Simulation summary

crystal, symmetry, system, method, remark, result
Nb2W2S7Te, Cm, "Bi substituting for Nb (6-fold site), 1 in 8", GFN1-xTB (tight binding), "doubtful: the cells may differ in a second way, such as a distortion that only some of them made, so their differences needn't come from the stated change", N(E) within ~0.4 eV of EF 0.567 states/eV per atom
CeCu2In, "Fm-3m, cubic", "point defect Au_Cu, 1 in every 16 substituted", HSE06, doubtful: it includes the strain energy of another functional's geometry, substitutional energy -0.7 eV
Co5Ni4Cu2Ag, "Cm, monoclinic", -, GGA-PBEsol, -, mean separation ⟨d⟩ between copper and its 12 closest neighbors 2.496 Å; mean separation ⟨d⟩ between silver and its 12 closest neighbors 2.585 Å
neptunium antimonide (NpSb), "Fm-3m, cubic", "(001) face, 9.2 Å slab", PBEsol+D3(BJ)-ATM, -, net magnetic moment μ 2.0 μB/atom
(100) Hf2In4Ga surface, "P4/mbm, tetragonal", 10.0 Å slab, r²SCAN, -, N(E) within ~0.2 eV of EF 0.700 states/eV per atom
(100) Mg2CdZnO4 surface, "I-42m, tetragonal", 7.1 Å slab, LDA, doubtful: the gap is so narrow that the bands may be crossed or inverted, computed direct band gap 0.146 eV
Ga5P4Sb, "Cm, monoclinic", "point defect Sb_Ga^{0} (site 4 of 5), 30-atom simulation cell, with respect to the elemental phases", HSE06, doubtful: it includes the strain energy of another functional's geometry, defect formation enthalpy ΔHf 3.0 eV
PtSe, "Fm-3m, cubic", -, SevenNet-l3i5 (machine-learned potential), -, bulk modulus B 137 GPa
BaLaRu2Ge2, "P4mm, tetragonal", "point defect V_Ge^{0} (site 2 of 2), 24-atom supercell", r²SCAN, -, N(E) within ~0.4 eV of EF 0.660 states/eV per atom
TiMoSe4, Cm, "sheet, 1 layer", r²SCAN+D3(BJ), -, energy of cleavage 0.5 J/m^2
molybdenum ditelluride (MoTe2), "P-6m2, hexagonal", "atomically thin sheet, number of layers: 1", r²SCAN+rVV10, -, orientationally averaged effective hole mass (harmonic average) 0.628 m0
Ca2SF2, I4/mmm, -, r²SCAN, -, bulk modulus B 71 GPa
Hf3Zr3In, "P63/m, hexagonal", "point defect Ge_In, 1 in every 4 substituted", r²SCAN+rVV10, -, N(E) within ~0.4 eV of EF 0.878 states/eV per atom
CrRh2, -, "slab model of the (10-10) surface, thickness of about 12 Å, with substitution of the outermost Rh by Ru", GGA-PBEsol, -, N(E) within ~0.2 eV of EF 1.171 states/eV per atom; spin polarization near EF 5.90 %; maximum atom-resolved spin moment 2.228 μ_B
Ti9In3O2, "P-3m1, trigonal", -, GGA-PBEsol, -, N(E) within ~0.4 eV of EF 1.072 states/eV per atom
(100) ZnIn2GeN4 surface, "I-42m, tetragonal", 11.9 Å slab, HSE06, -, ionization potential 6.2 eV
VAl12, "Im-3, cubic", -, AM05, -, N(E) within ~0.4 eV of EF 0.540 states/eV per atom
In4Se3S, -, "point defect Ga_In (site 1 of 4) in a sheet, x_Ga = 12.5%", PBEsol+D3(BJ), -, electron affinity 4.5 eV
CsNaPH, "P3m1, trigonal", -, DD-r²SCANH, -, computed largest gap near EF 2.769 eV; computed gap between the highest occupied and lowest unoccupied levels 2.769 eV
HfMn2P2, "I4/mmm, tetragonal", -, TM, doubtful: it includes the strain energy of another functional's geometry, formation energy from the elements -0.9 eV/atom
trirutile Ta2VO6, -, -, r²SCAN, not the ground state, maximum atom-resolved spin moment 2.215 μ_B
La3RuTe, "C2/m, monoclinic", "point defect I_Te, 1 in every 6 substituted", GGA-PBEsol, -, N(E) within ~0.4 eV of EF 0.737 states/eV per atom
(010) MgCu2SiSe3Te surface, "Cm, monoclinic", 12.2 Å slab, PBEsol+U, doubtful: it includes the strain energy of another functional's geometry, E_surf 0.5 J/m^2
(110) MnCoPtGa surface, "F-43m, cubic", 4.2 Å slab, r²SCAN, doubtful: it includes the strain energy of another functional's geometry, E_surf 1.7 J/m^2